Formula & System & Theory & Remark & Result \\
\hline
O-vacancy defect with H and F added, near the a-SiO$_{2}$/a-InGaZnO$_{4}$ heterointerface & in the amorphous SiO$_{2}$, 1.6 Å away from interface 1 & HSE06 & one site in one model; includes a wider rearrangement of the stack; not checked against measurements & passivation reaction energy (negative if exothermic) exchanging atoms with H2 molecules and F2 molecules (Fermi level at mid-gap of amorphous InGaZnO4) -5.44 eV; passivation reaction energy (negative if exothermic) from HF (Fermi level at mid-gap of amorphous InGaZnO4) -2.54 eV \\
O vacancy with added H and F near the interface of nitrided SiO2 on the polar faces of 4H-SiC & depth 0.9 Å in the nitrided amorphous SiO$_{2}$ from interface 1 with the Si-face (0001) 4H-SiC & HISS & one site in one model; not checked against measurements & passivation reaction energy (negative if exothermic) exchanging atoms with H2 molecules and F2 molecules (Fermi level at mid-gap of 4H-SiC) -5.62 eV; passivation reaction energy (negative if exothermic) from HF (Fermi level at mid-gap of 4H-SiC) -2.58 eV \\